Simulation summary

[r²SCAN+D3(BJ)-ATM] orthorhombic AlV2 (space group Cmcm), +3% biaxial strain parallel to (010), zero out-of-plane strain: DOS within ~0.2 eV of EF = 0.885 states/eV per atom, E(ε) − E(0) = 27.24 meV per atom, average in-plane stress (σxx + σyy)/2 (tensile > 0) = 9.867 GPa
[HSE06 hybrid DFT] tetragonal ordered FeSn0.5Ge0.5 (space group P4/mmm): V/N = 13.1 Å³ per atom
[WC] monoclinic HgMnO2Se2Sr2 (space group Cm): net spin moment = 0.00 Bohr magnetons per atom
[SevenNet-0 (machine-learned potential)] trigonal F6KLiPd (space group P312): Voigt–Reuss–Hill shear modulus = 11.82 GPa, polycrystalline Young's modulus (Hill) = 30.93 GPa, C11 = 45.24 GPa, C12 = 23.37 GPa, C13 = 16.89 GPa, C33 = 39.03 GPa
[rSCAN] CaMgSeS (space group Amm2): V/N = 23.8 Å³ per atom
[M11] tetragonal ordered InP0.25As0.5Sb0.25 (space group P-4m2): calculated bandgap energy = 4.29 eV
[AM05+U] hexagonal TeZn (space group P63mc), ε_biax = -2.4% in the (10-10) plane: average electronic part of the relative permittivity = 8.200, n_avg (long-wavelength limit, mean over directions) = 2.864 [expt.: unstrained TeZn (F-43m): electronic permittivity = 7.28 (300 K); unstrained TeZn (zincblende, F-43m): refractive index = 2.7 (300 K)]
[DFT (PBEsol)] rhombohedral BBa2ClN2 (space group R-3m) (remark: doubtful): hole effective mass (harmonic mean over directions) = 2.209 m_0
[QSGW] orthorhombic PbS4Sr3 (space group Pmmm): calculated bandgap energy = 3.66 eV
[r²SCAN+SOC] cubic BaCdPt4 (space group F-43m), ε_biax = +1% in the (001) plane: DOS within ~0.2 eV of EF = 0.748 states/eV per atom, E(ε) − E(0) = 1.891 meV per atom, average in-plane stress (σxx + σyy)/2 (tensile > 0) = 1.503 GPa
[PET-OMat-S (machine-learned potential)] trigonal ordered W0.25Mo0.75N (space group P3m1): V/N = 11.8 Å³ per atom
[rVV10] trigonal I2Sn (space group P3m1), under +3.38% shear between [0001] and [1-100] (remark: without LO-TO splitting): top zone-centre optical mode = 143 cm^-1